Computed values

| formula | system | functional | remark | result |
|---|---|---|---|---|
| gaseous MoF4 | 10 Pa in 100 Pa of N2 | unimolecular rate theory on r²SCAN-D4//PBE0-D3(BJ) | the same calculation in ωB97M-V missed its lab check on main-group rates | log10 of the upper-bound overall first-order rate of one-step unimolecular decomposition in s⁻¹ at 100 °C -47.0; log10 of the upper-bound overall first-order rate of one-step unimolecular decomposition in s⁻¹ at 200 °C -33.6; log10 of the upper-bound overall first-order rate of one-step unimolecular decomposition in s⁻¹ at 300 °C -25.0; log10 of the upper-bound overall first-order rate of one-step unimolecular decomposition in s⁻¹ at 400 °C -19.1 |
| gaseous CF2CCHC(CF2)OH | 10 Pa partial pressure, N₂ buffer gas at 100 Pa | unimolecular rate theory on ωB97M-V//PBE0-D3(BJ) | this method missed its lab check on main-group rates; faster routes may be missing | log10 of the upper-bound overall first-order rate of one-step unimolecular decomposition in s⁻¹ at 100 °C -30.1; log10 of the upper-bound overall first-order rate of one-step unimolecular decomposition in s⁻¹ at 200 °C -20.2; log10 of the upper-bound overall first-order rate of one-step unimolecular decomposition in s⁻¹ at 300 °C -13.7; log10 of the upper-bound overall first-order rate of one-step unimolecular decomposition in s⁻¹ at 400 °C -9.2; lower bound on decomposition temperature T_dec, defined by a total one-step unimolecular rate of 0.01 s⁻¹ 655 °C |
| gaseous WOI4 | 10 Pa in 100 Pa of N2 | unimolecular rate theory on r²SCAN-D4//PBE0-D3(BJ) | the same calculation in ωB97M-V missed its lab check on main-group rates | log10 of the upper-bound overall first-order rate of one-step unimolecular decomposition in s⁻¹ at 100 °C -2.1; log10 of the upper-bound overall first-order rate of one-step unimolecular decomposition in s⁻¹ at 200 °C 0.9; log10 of the upper-bound overall first-order rate of one-step unimolecular decomposition in s⁻¹ at 300 °C 2.7; log10 of the upper-bound overall first-order rate of one-step unimolecular decomposition in s⁻¹ at 400 °C 3.8; lower bound on decomposition temperature T_dec, defined by a total one-step unimolecular rate of 0.01 s⁻¹ 105 °C |
| gaseous CH3CHNH | 10 Pa partial pressure, N₂ buffer gas at 100 Pa | unimolecular rate theory on CCSD(T)//PBE0-D3(BJ) | the same calculation in ωB97M-V missed its lab check on main-group rates; faster routes may be missing | log10 of the upper-bound overall first-order rate of one-step unimolecular decomposition in s⁻¹ at 100 °C -35.6; log10 of the upper-bound overall first-order rate of one-step unimolecular decomposition in s⁻¹ at 200 °C -24.5; log10 of the upper-bound overall first-order rate of one-step unimolecular decomposition in s⁻¹ at 300 °C -17.3; log10 of the upper-bound overall first-order rate of one-step unimolecular decomposition in s⁻¹ at 400 °C -12.3; lower bound on decomposition temperature T_dec, defined by a total one-step unimolecular rate of 0.01 s⁻¹ 800 °C |
| gaseous (CH3)2NNH2 | 10 Pa partial pressure, N₂ buffer gas at 100 Pa | unimolecular rate theory on ωB97M(2)//PBE0-D3(BJ) | the same calculation in ωB97M-V missed its lab check on main-group rates | log10 of the upper-bound overall first-order rate of one-step unimolecular decomposition in s⁻¹ at 100 °C -18.0; log10 of the upper-bound overall first-order rate of one-step unimolecular decomposition in s⁻¹ at 200 °C -10.2; log10 of the upper-bound overall first-order rate of one-step unimolecular decomposition in s⁻¹ at 300 °C -5.3; log10 of the upper-bound overall first-order rate of one-step unimolecular decomposition in s⁻¹ at 400 °C -2.0; lower bound on decomposition temperature T_dec, defined by a total one-step unimolecular rate of 0.01 s⁻¹ 400 °C |
| gaseous AlCl3 | 10 Pa partial pressure, N₂ buffer gas at 100 Pa | unimolecular rate theory on ωB97M-V//PBE0-D3(BJ) | this method missed its lab check on main-group rates; faster routes may be missing | log10 of the upper-bound overall first-order rate of one-step unimolecular decomposition in s⁻¹ at 100 °C -56.4; log10 of the upper-bound overall first-order rate of one-step unimolecular decomposition in s⁻¹ at 200 °C -40.4; log10 of the upper-bound overall first-order rate of one-step unimolecular decomposition in s⁻¹ at 300 °C -30.4; log10 of the upper-bound overall first-order rate of one-step unimolecular decomposition in s⁻¹ at 400 °C -24.0 |
| gaseous MoO2Cl | 10 Pa partial pressure, N₂ buffer gas at 100 Pa | unimolecular rate theory on CCSD(T)//PBE0-D3(BJ) | the same calculation in ωB97M-V missed its lab check on main-group rates; a large T1 diagnostic | log10 of the upper-bound overall first-order rate of one-step unimolecular decomposition in s⁻¹ at 100 °C -47.7; log10 of the upper-bound overall first-order rate of one-step unimolecular decomposition in s⁻¹ at 200 °C -34.9; log10 of the upper-bound overall first-order rate of one-step unimolecular decomposition in s⁻¹ at 300 °C -26.7; log10 of the upper-bound overall first-order rate of one-step unimolecular decomposition in s⁻¹ at 400 °C -20.9 |
| gaseous Rh(acac)(cod) | 10 Pa in 100 Pa of N2, acac: acetylacetonate, cod: 1,5-cyclooctadiene | unimolecular rate theory on PBE0-D3(BJ) | the same calculation in ωB97M-V missed its lab check on main-group rates; faster routes may be missing | log10 of the upper-bound overall first-order rate of one-step unimolecular decomposition in s⁻¹ at 100 °C -21.2; log10 of the upper-bound overall first-order rate of one-step unimolecular decomposition in s⁻¹ at 200 °C -12.1; log10 of the upper-bound overall first-order rate of one-step unimolecular decomposition in s⁻¹ at 300 °C -6.2; log10 of the upper-bound overall first-order rate of one-step unimolecular decomposition in s⁻¹ at 400 °C -2.1; lower bound on decomposition temperature T_dec, defined by a total one-step unimolecular rate of 0.01 s⁻¹ 400 °C |
| gaseous IrI3 | 10 Pa partial pressure, N₂ buffer gas at 100 Pa | unimolecular rate theory on ωB97M(2)//PBE0-D3(BJ) | the same calculation in ωB97M-V missed its lab check on main-group rates; a ground state's spin is unsure; spin-orbit coupling is treated only roughly | log10 of the upper-bound overall first-order rate of one-step unimolecular decomposition in s⁻¹ at 100 °C -11.7; log10 of the upper-bound overall first-order rate of one-step unimolecular decomposition in s⁻¹ at 200 °C -6.9; log10 of the upper-bound overall first-order rate of one-step unimolecular decomposition in s⁻¹ at 300 °C -3.8; log10 of the upper-bound overall first-order rate of one-step unimolecular decomposition in s⁻¹ at 400 °C -1.7; lower bound on decomposition temperature T_dec, defined by a total one-step unimolecular rate of 0.01 s⁻¹ 385 °C |
| gaseous Co(acac)2 | 10 Pa in 100 Pa of N2, acac: acetylacetonate | unimolecular rate theory on ωB97M-V//PBE0-D3(BJ) | this method missed its lab check on main-group rates | log10 of the upper-bound overall first-order rate of one-step unimolecular decomposition in s⁻¹ at 100 °C -20.8; log10 of the upper-bound overall first-order rate of one-step unimolecular decomposition in s⁻¹ at 200 °C -13.3; log10 of the upper-bound overall first-order rate of one-step unimolecular decomposition in s⁻¹ at 300 °C -8.4; log10 of the upper-bound overall first-order rate of one-step unimolecular decomposition in s⁻¹ at 400 °C -4.9; lower bound on decomposition temperature T_dec, defined by a total one-step unimolecular rate of 0.01 s⁻¹ 515 °C |
| gaseous CF3C(O)CCOH | 10 Pa in 100 Pa of N2 | unimolecular rate theory on ωB97M(2)//PBE0-D3(BJ) | the same calculation in ωB97M-V missed its lab check on main-group rates; faster routes may be missing | log10 of the upper-bound overall first-order rate of one-step unimolecular decomposition in s⁻¹ at 100 °C -24.0; log10 of the upper-bound overall first-order rate of one-step unimolecular decomposition in s⁻¹ at 200 °C -14.8; log10 of the upper-bound overall first-order rate of one-step unimolecular decomposition in s⁻¹ at 300 °C -8.9; log10 of the upper-bound overall first-order rate of one-step unimolecular decomposition in s⁻¹ at 400 °C -4.7; lower bound on decomposition temperature T_dec, defined by a total one-step unimolecular rate of 0.01 s⁻¹ 490 °C |
| gaseous Mo(CH2CHCH2)Cp(CO)2 | 10 Pa partial pressure, N₂ buffer gas at 100 Pa | unimolecular rate theory on CCSD(T)//PBE0-D3(BJ) | the same calculation in ωB97M-V missed its lab check on main-group rates; a ground state's spin is unsure | log10 of the upper-bound overall first-order rate of one-step unimolecular decomposition in s⁻¹ at 100 °C -9.3; log10 of the upper-bound overall first-order rate of one-step unimolecular decomposition in s⁻¹ at 200 °C -3.4; log10 of the upper-bound overall first-order rate of one-step unimolecular decomposition in s⁻¹ at 300 °C 0.4; log10 of the upper-bound overall first-order rate of one-step unimolecular decomposition in s⁻¹ at 400 °C 3.1; lower bound on decomposition temperature T_dec, defined by a total one-step unimolecular rate of 0.01 s⁻¹ 230 °C |
| gaseous PtF5 | 10 Pa partial pressure, N₂ buffer gas at 100 Pa | unimolecular rate theory on CCSD(T)//PBE0-D3(BJ) | the same calculation in ωB97M-V missed its lab check on main-group rates; the program warned about an electronic state; spin-orbit coupling is treated only roughly | log10 of the upper-bound overall first-order rate of one-step unimolecular decomposition in s⁻¹ at 100 °C -5.6; log10 of the upper-bound overall first-order rate of one-step unimolecular decomposition in s⁻¹ at 200 °C -1.7; log10 of the upper-bound overall first-order rate of one-step unimolecular decomposition in s⁻¹ at 300 °C 0.7; log10 of the upper-bound overall first-order rate of one-step unimolecular decomposition in s⁻¹ at 400 °C 2.3; lower bound on decomposition temperature T_dec, defined by a total one-step unimolecular rate of 0.01 s⁻¹ 190 °C |
| gaseous Pt(acac)2 | 10 Pa in 100 Pa of N2, acac: acetylacetonate | unimolecular rate theory on PBE0-D3(BJ) | the same calculation in ωB97M-V missed its lab check on main-group rates | log10 of the upper-bound overall first-order rate of one-step unimolecular decomposition in s⁻¹ at 100 °C -21.2; log10 of the upper-bound overall first-order rate of one-step unimolecular decomposition in s⁻¹ at 200 °C -12.0; log10 of the upper-bound overall first-order rate of one-step unimolecular decomposition in s⁻¹ at 300 °C -6.0; log10 of the upper-bound overall first-order rate of one-step unimolecular decomposition in s⁻¹ at 400 °C -1.7; lower bound on decomposition temperature T_dec, defined by a total one-step unimolecular rate of 0.01 s⁻¹ 395 °C |
| gaseous N2 | 10 Pa partial pressure, N₂ buffer gas at 100 Pa | unimolecular rate theory on r²SCAN-D4//PBE0-D3(BJ) | the same calculation in ωB97M-V missed its lab check on main-group rates | log10 of the upper-bound overall first-order rate of one-step unimolecular decomposition in s⁻¹ at 100 °C -120.0; log10 of the upper-bound overall first-order rate of one-step unimolecular decomposition in s⁻¹ at 200 °C -93.3; log10 of the upper-bound overall first-order rate of one-step unimolecular decomposition in s⁻¹ at 300 °C -75.9; log10 of the upper-bound overall first-order rate of one-step unimolecular decomposition in s⁻¹ at 400 °C -63.7 |
| gaseous Rh(MeCp)(chd) | 10 Pa in 100 Pa of N2, chd: 1,3-cyclohexadiene | unimolecular rate theory on PBE0-D3(BJ) | the same calculation in ωB97M-V missed its lab check on main-group rates; faster routes may be missing; the fastest channel needs a change of spin, so may be far slower | log10 of the upper-bound overall first-order rate of one-step unimolecular decomposition in s⁻¹ at 100 °C -25.6; log10 of the upper-bound overall first-order rate of one-step unimolecular decomposition in s⁻¹ at 200 °C -15.7; log10 of the upper-bound overall first-order rate of one-step unimolecular decomposition in s⁻¹ at 300 °C -9.3; log10 of the upper-bound overall first-order rate of one-step unimolecular decomposition in s⁻¹ at 400 °C -4.8; lower bound on decomposition temperature T_dec, defined by a total one-step unimolecular rate of 0.01 s⁻¹ 485 °C |
| gaseous MoOCl | 10 Pa partial pressure, N₂ buffer gas at 100 Pa | unimolecular rate theory on CCSD(T)//PBE0-D3(BJ) | the same calculation in ωB97M-V missed its lab check on main-group rates | log10 of the upper-bound overall first-order rate of one-step unimolecular decomposition in s⁻¹ at 100 °C -54.1; log10 of the upper-bound overall first-order rate of one-step unimolecular decomposition in s⁻¹ at 200 °C -40.7; log10 of the upper-bound overall first-order rate of one-step unimolecular decomposition in s⁻¹ at 300 °C -31.9; log10 of the upper-bound overall first-order rate of one-step unimolecular decomposition in s⁻¹ at 400 °C -25.8 |
| gaseous CH3CHCO | 10 Pa partial pressure, N₂ buffer gas at 100 Pa | unimolecular rate theory on ωB97M-V//PBE0-D3(BJ) | this method missed its lab check on main-group rates; faster routes may be missing; the fastest channel needs a change of spin, so may be far slower | log10 of the upper-bound overall first-order rate of one-step unimolecular decomposition in s⁻¹ at 100 °C -25.7; log10 of the upper-bound overall first-order rate of one-step unimolecular decomposition in s⁻¹ at 200 °C -16.9; log10 of the upper-bound overall first-order rate of one-step unimolecular decomposition in s⁻¹ at 300 °C -11.2; log10 of the upper-bound overall first-order rate of one-step unimolecular decomposition in s⁻¹ at 400 °C -7.3; lower bound on decomposition temperature T_dec, defined by a total one-step unimolecular rate of 0.01 s⁻¹ 625 °C |
| gaseous cyclo[C(CHCH2)CHCHCHCHCH] | 10 Pa in 100 Pa of N2 | unimolecular rate theory on ωB97M(2)//PBE0-D3(BJ) | the same calculation in ωB97M-V missed its lab check on main-group rates; faster routes may be missing | log10 of the upper-bound overall first-order rate of one-step unimolecular decomposition in s⁻¹ at 100 °C -43.9; log10 of the upper-bound overall first-order rate of one-step unimolecular decomposition in s⁻¹ at 200 °C -31.0; log10 of the upper-bound overall first-order rate of one-step unimolecular decomposition in s⁻¹ at 300 °C -22.6; log10 of the upper-bound overall first-order rate of one-step unimolecular decomposition in s⁻¹ at 400 °C -16.7 |
| gaseous WBr3 | 10 Pa in 100 Pa of N2 | unimolecular rate theory on r²SCAN-D4//PBE0-D3(BJ) | the same calculation in ωB97M-V missed its lab check on main-group rates; a ground state's spin is unsure | log10 of the upper-bound overall first-order rate of one-step unimolecular decomposition in s⁻¹ at 100 °C -37.3; log10 of the upper-bound overall first-order rate of one-step unimolecular decomposition in s⁻¹ at 200 °C -26.8; log10 of the upper-bound overall first-order rate of one-step unimolecular decomposition in s⁻¹ at 300 °C -20.0; log10 of the upper-bound overall first-order rate of one-step unimolecular decomposition in s⁻¹ at 400 °C -15.3 |
| gaseous Ru(chd)(CO)3 | 10 Pa in 100 Pa of N2, chd: 1,3-cyclohexadiene | unimolecular rate theory on PBE0-D3(BJ) | the same calculation in ωB97M-V missed its lab check on main-group rates; faster routes may be missing | log10 of the upper-bound overall first-order rate of one-step unimolecular decomposition in s⁻¹ at 100 °C -6.4; log10 of the upper-bound overall first-order rate of one-step unimolecular decomposition in s⁻¹ at 200 °C -1.1; log10 of the upper-bound overall first-order rate of one-step unimolecular decomposition in s⁻¹ at 300 °C 2.3; log10 of the upper-bound overall first-order rate of one-step unimolecular decomposition in s⁻¹ at 400 °C 4.6; lower bound on decomposition temperature T_dec, defined by a total one-step unimolecular rate of 0.01 s⁻¹ 180 °C |
| gaseous cyclo[C(CO)CHCHCHCH] | 10 Pa partial pressure, N₂ buffer gas at 100 Pa | unimolecular rate theory on ωB97M-V//PBE0-D3(BJ) | this method missed its lab check on main-group rates; faster routes may be missing; spin-contaminated | log10 of the upper-bound overall first-order rate of one-step unimolecular decomposition in s⁻¹ at 100 °C -26.8; log10 of the upper-bound overall first-order rate of one-step unimolecular decomposition in s⁻¹ at 200 °C -17.3; log10 of the upper-bound overall first-order rate of one-step unimolecular decomposition in s⁻¹ at 300 °C -11.1; log10 of the upper-bound overall first-order rate of one-step unimolecular decomposition in s⁻¹ at 400 °C -6.7; lower bound on decomposition temperature T_dec, defined by a total one-step unimolecular rate of 0.01 s⁻¹ 560 °C |
| gaseous SiI4 | 10 Pa partial pressure, N₂ buffer gas at 100 Pa | unimolecular rate theory on PBE0-D3(BJ) | the same calculation in ωB97M-V missed its lab check on main-group rates | log10 of the upper-bound overall first-order rate of one-step unimolecular decomposition in s⁻¹ at 100 °C -20.1; log10 of the upper-bound overall first-order rate of one-step unimolecular decomposition in s⁻¹ at 200 °C -13.0; log10 of the upper-bound overall first-order rate of one-step unimolecular decomposition in s⁻¹ at 300 °C -8.4; log10 of the upper-bound overall first-order rate of one-step unimolecular decomposition in s⁻¹ at 400 °C -5.4; lower bound on decomposition temperature T_dec, defined by a total one-step unimolecular rate of 0.01 s⁻¹ 565 °C |
| gaseous CH2CCH2 | 10 Pa in 100 Pa of N2 | unimolecular rate theory on r²SCAN-D4//PBE0-D3(BJ) | the same calculation in ωB97M-V missed its lab check on main-group rates; faster routes may be missing | log10 of the upper-bound overall first-order rate of one-step unimolecular decomposition in s⁻¹ at 100 °C -34.0; log10 of the upper-bound overall first-order rate of one-step unimolecular decomposition in s⁻¹ at 200 °C -23.5; log10 of the upper-bound overall first-order rate of one-step unimolecular decomposition in s⁻¹ at 300 °C -16.7; log10 of the upper-bound overall first-order rate of one-step unimolecular decomposition in s⁻¹ at 400 °C -12.0 |
| gaseous Ru(acac)3 | 10 Pa in 100 Pa of N2, acac: acetylacetonate | unimolecular rate theory on PBE0-D3(BJ) | the same calculation in ωB97M-V missed its lab check on main-group rates | log10 of the upper-bound overall first-order rate of one-step unimolecular decomposition in s⁻¹ at 100 °C -18.6; log10 of the upper-bound overall first-order rate of one-step unimolecular decomposition in s⁻¹ at 200 °C -10.8; log10 of the upper-bound overall first-order rate of one-step unimolecular decomposition in s⁻¹ at 300 °C -5.6; log10 of the upper-bound overall first-order rate of one-step unimolecular decomposition in s⁻¹ at 400 °C -1.7; lower bound on decomposition temperature T_dec, defined by a total one-step unimolecular rate of 0.01 s⁻¹ 390 °C |
| gaseous cyclo[CH(CH(CH3)2)CH2CH2CH(CH3)CH2CH2] | 10 Pa in 100 Pa of N2 | unimolecular rate theory on ωB97M(2)//PBE0-D3(BJ) | the same calculation in ωB97M-V missed its lab check on main-group rates; faster routes may be missing | log10 of the upper-bound overall first-order rate of one-step unimolecular decomposition in s⁻¹ at 100 °C -28.4; log10 of the upper-bound overall first-order rate of one-step unimolecular decomposition in s⁻¹ at 200 °C -17.8; log10 of the upper-bound overall first-order rate of one-step unimolecular decomposition in s⁻¹ at 300 °C -10.9; log10 of the upper-bound overall first-order rate of one-step unimolecular decomposition in s⁻¹ at 400 °C -6.1; lower bound on decomposition temperature T_dec, defined by a total one-step unimolecular rate of 0.01 s⁻¹ 515 °C |
| gaseous Pt(CH3)2(cod) | 10 Pa in 100 Pa of N2, cod: 1,5-cyclooctadiene | unimolecular rate theory on CCSD(T)//PBE0-D3(BJ) | the same calculation in ωB97M-V missed its lab check on main-group rates; faster routes may be missing | log10 of the upper-bound overall first-order rate of one-step unimolecular decomposition in s⁻¹ at 100 °C -12.2; log10 of the upper-bound overall first-order rate of one-step unimolecular decomposition in s⁻¹ at 200 °C -5.4; log10 of the upper-bound overall first-order rate of one-step unimolecular decomposition in s⁻¹ at 300 °C -0.9; log10 of the upper-bound overall first-order rate of one-step unimolecular decomposition in s⁻¹ at 400 °C 2.2; lower bound on decomposition temperature T_dec, defined by a total one-step unimolecular rate of 0.01 s⁻¹ 270 °C |
| gaseous cyclo[C(CH2CH3)CH2CH2CHCHCH] | 10 Pa partial pressure, N₂ buffer gas at 100 Pa | unimolecular rate theory on CCSD(T)//PBE0-D3(BJ) | the same calculation in ωB97M-V missed its lab check on main-group rates; faster routes may be missing | log10 of the upper-bound overall first-order rate of one-step unimolecular decomposition in s⁻¹ at 100 °C -21.2; log10 of the upper-bound overall first-order rate of one-step unimolecular decomposition in s⁻¹ at 200 °C -12.7; log10 of the upper-bound overall first-order rate of one-step unimolecular decomposition in s⁻¹ at 300 °C -7.1; log10 of the upper-bound overall first-order rate of one-step unimolecular decomposition in s⁻¹ at 400 °C -3.2; lower bound on decomposition temperature T_dec, defined by a total one-step unimolecular rate of 0.01 s⁻¹ 440 °C |
| gaseous CH2CHNH2 | 10 Pa in 100 Pa of N2 | unimolecular rate theory on CCSD(T)//PBE0-D3(BJ) | the same calculation in ωB97M-V missed its lab check on main-group rates; faster routes may be missing | log10 of the upper-bound overall first-order rate of one-step unimolecular decomposition in s⁻¹ at 100 °C -35.3; log10 of the upper-bound overall first-order rate of one-step unimolecular decomposition in s⁻¹ at 200 °C -24.4; log10 of the upper-bound overall first-order rate of one-step unimolecular decomposition in s⁻¹ at 300 °C -17.3; log10 of the upper-bound overall first-order rate of one-step unimolecular decomposition in s⁻¹ at 400 °C -12.3; lower bound on decomposition temperature T_dec, defined by a total one-step unimolecular rate of 0.01 s⁻¹ 800 °C |
| gaseous WOBr3 | 10 Pa partial pressure, N₂ buffer gas at 100 Pa | unimolecular rate theory on ωB97M(2)//PBE0-D3(BJ) | the same calculation in ωB97M-V missed its lab check on main-group rates; a ground state's spin is unsure | log10 of the upper-bound overall first-order rate of one-step unimolecular decomposition in s⁻¹ at 100 °C -27.0; log10 of the upper-bound overall first-order rate of one-step unimolecular decomposition in s⁻¹ at 200 °C -18.1; log10 of the upper-bound overall first-order rate of one-step unimolecular decomposition in s⁻¹ at 300 °C -12.5; log10 of the upper-bound overall first-order rate of one-step unimolecular decomposition in s⁻¹ at 400 °C -8.7; lower bound on decomposition temperature T_dec, defined by a total one-step unimolecular rate of 0.01 s⁻¹ 720 °C |
| gaseous CH3N(CH3)CHCHN(CH3)CH3 | 10 Pa in 100 Pa of N2 | unimolecular rate theory on ωB97M(2)//PBE0-D3(BJ) | the same calculation in ωB97M-V missed its lab check on main-group rates; faster routes may be missing | log10 of the upper-bound overall first-order rate of one-step unimolecular decomposition in s⁻¹ at 100 °C -15.1; log10 of the upper-bound overall first-order rate of one-step unimolecular decomposition in s⁻¹ at 200 °C -7.7; log10 of the upper-bound overall first-order rate of one-step unimolecular decomposition in s⁻¹ at 300 °C -2.9; log10 of the upper-bound overall first-order rate of one-step unimolecular decomposition in s⁻¹ at 400 °C 0.5; lower bound on decomposition temperature T_dec, defined by a total one-step unimolecular rate of 0.01 s⁻¹ 325 °C |
| gaseous Rh(EtCp)(cod) | 10 Pa in 100 Pa of N2, cod: 1,5-cyclooctadiene | unimolecular rate theory on r²SCAN-D4//PBE0-D3(BJ) | the same calculation in ωB97M-V missed its lab check on main-group rates; faster routes may be missing; the fastest channel needs a change of spin, so may be far slower | log10 of the upper-bound overall first-order rate of one-step unimolecular decomposition in s⁻¹ at 100 °C -21.5; log10 of the upper-bound overall first-order rate of one-step unimolecular decomposition in s⁻¹ at 200 °C -12.9; log10 of the upper-bound overall first-order rate of one-step unimolecular decomposition in s⁻¹ at 300 °C -7.2; log10 of the upper-bound overall first-order rate of one-step unimolecular decomposition in s⁻¹ at 400 °C -3.3; lower bound on decomposition temperature T_dec, defined by a total one-step unimolecular rate of 0.01 s⁻¹ 440 °C |